{"compound": "the fourth transition state in the aqueous cleavage of the Si-H bond of SiH2(NH2)-H (a cluster model of hydrogen-rich nitride or polysilazane) by HF2⁻", "system": "3 further explicit waters, etchant at 1 mol/L, associative path; at this point: H transfer", "method": "ωB97M-V/SMD//B3LYP-D4", "IAO charge on the central Si atom [e]": 1.40, "IAO partial charge of the leaving hydrogen atom [e]": -0.47}
{"compound": "amorphous Ga-Zn-O with Ga:Zn = 1:5", "system": "Zn atom (bonded to 4 O; 3.98 Å from the defect) at an O vacancy holding two H (charge 0; as two H on metals; the missing O was bonded to 4 Zn; nearest metals Zn at 2.0 Å, Zn at 2.1 Å, Zn at 2.4 Å, Zn at 2.8 Å and Zn at 2.9 Å)", "method": "r2SCAN", "remark": "such values missed their lab check; a learned potential made the glass; includes a lasting rearrangement of the glass", "nuclear quadrupole coupling constant C_Q of ⁶⁷Zn [MHz]": -17.8, "asymmetry parameter η of the electric field gradient tensor": 0.89}
{"compound": "tetragonal SrTiO3", "system": "osmium atom occupying a titanium lattice site (Os_Ti), charge +3, spin 1/2, about C1 symmetry, nucleus: Ti with 6 O at 1.86 to 2.11 Å, 4.0 Å from the atom with the most spin, mean of 2 alike", "method": "DD-PBE0 on HSE06 geometries", "remark": "some of the distortion may be the host's own", "Voronoi spin population of the atom [electrons]": 0.001}
{"compound": "cubic CaF2", "system": "gold atom occupying a calcium lattice site (Au_Ca), each chemical potential set to the energy per atom of the pure element", "method": "HSE06", "remark": "not checked against measurements", "formation energy with the Fermi level at midgap [eV]": 10.00, "favoured charge state with the Fermi energy at the middle of the band gap [e]": -1, "defect formation energy ΔH_D,q (q = +3, E_F = E_V) [eV]": 6.48, "defect formation energy ΔH_D,q (q = +2, E_F = E_V) [eV]": 6.73, "defect formation energy ΔH_D,q (q = +1, E_F = E_V) [eV]": 7.59, "defect formation energy ΔH_D,q (q = 0, E_F = E_V) [eV]": 10.46}
{"compound": "Ti at the Cu/rock-salt TaN coincidence interface (Cu(111) ∥ TaN(111), Ta-terminated)", "system": "area per solute 0.72 nm², supercell with 13:9 surface cells, rotation angle 13.9°, in-plane strains in TaN of -2.3% and -2.3%", "method": "RPBE", "remark": "the same calculation in r2SCAN missed its lab check; an idealized interface, with no sites tried inside the TaN; the partner has distorted; the conductor would break within itself first", "solute-induced change in the work of separation per solute atom in the Rice-Wang model, solute on the Cu side after fracture (negative = embrittling) [eV]": 0.25}
{"compound": "BAs", "space_group": "F-43m", "system": "interstitial O at the As core of the 30° Shockley partial, Burgers vector 1/6⟨112⟩, line along ⟨110⟩, glide plane (111), core structure: glide set, with its core atoms paired along the line, one defect per 13.5 Å of line", "method": "dielectric-dependent r2SCAN hybrid on r2SCAN geometries", "remark": "the same calculation in r2SCAN missed its lab check in Si", "binding energy to the dislocation in charge state 0 (positive = attractive) [eV]": 1.80}
{"compound": "α-cristobalite SiO2(101) with 4.9 single silanols per nm²", "system": "F atom (in CH3F4W; bonded to W; accepting an H bond from O; one of 4 alike) of the adsorbed product of the step O-WF5* + AlMe3 → O-WMeF4* + AlMe2F (earlier: WF6 binds at O-H and loses F as HF), coverage 0.61 per nm²", "method": "r2SCAN on r2SCAN+rVV10 geometries", "remark": "the product may have lower forms", "Bader charge on F in the ground state [e]": -0.62, "Bader charge on F in the core-hole state, including the charge of the hole [e]": 0.03, "increase in the adsorbate's Bader electron population with the core hole (an overestimate of the charge transfer)": 0.18, "range of initial-state F 1s core-level shifts among like atoms (max − min) [eV]": 0.46}
{"compound": "system of one B atom and a single unsupported 1H-WSe2 sheet without defects", "system": "at the TS for diffusion through the layer", "method": "rev-vdW-DF2 on r2SCAN+rVV10 geometries", "remark": "bonds of the sheet break open; the top is no saddle, but the path's highest minimum", "net spin magnetisation [μ_B]": 1}
{"compound": "protolysis reaction PtF6(g) + CH3CH(CH3)OH(g) → Pt(CH3CH(CH3)O)F5(g) + HF(g)", "method": "ωB97X-D3(BJ)", "d(H–F) of the new bond in the second product [Å]": 0.93, "BO_Mayer(H–F) of the new bond in product 2": 0.97}
{"compound": "S diffusion along the Σ9 (114)[1-10] symmetric tilt grain boundary in bcc Mo", "method": "PBEsol", "remark": "the same calculation in r2SCAN missed its lab check", "excess energy of S on a substitutional site over the most favorable S configuration there [eV]": 0.25, "energy of the S–vacancy complex on Mo sites above the most stable S configuration there [eV]": 1.71, "energy of the S interstitial/interstitialcy relative to the lowest-energy S configuration there [eV]": 0.00}
{"compound": "BN", "space_group": "F-43m", "system": "Mg on B's site next to interstitial H, charge -1, spin 1/2, about C3v symmetry, nucleus: N with 4 B at 1.56 to 1.59 Å, 3.14 Å from the atom with the most spin, mean of 3 alike", "method": "PBEsol on HSE06 geometries", "remark": "this charge is never the stable one; the sign means little, as η is near 1", "¹⁴N nuclear quadrupole coupling constant [MHz]": 0.15}
{"compound": "a-ZrO2/a-Al2O3 stack", "system": "Zr atom (bonded to 5 O at 2.05 to 2.14 Å; 2.5 Å from the defect's centre; 0.9 Å into the amorphous ZrO2 from the interface) at an O vacancy (charge -1; spin moment 1 μB; 1.9 Å into the amorphous ZrO2 from the interface) in a stack", "method": "PBEsol ΔSCF on HSE06 geometries", "remark": "atoms' shifts narrowly missed their lab check; one small model of the interface", "Zr 3d ΔBE (initial-state part, ref. mean BE inside a-ZrO2 without the defect) [eV]": -0.96}